| crystal | space group | case | functional | result |
|---|---|---|---|---|
| RbCaSb | P4/nmm | start: HSE06 | GW (G0W0@HSE06) | calculated band gap 2.8 eV |
| Sr2MnVO6 | No. 225 | - | PBE+U | volume 12 Å³/atom |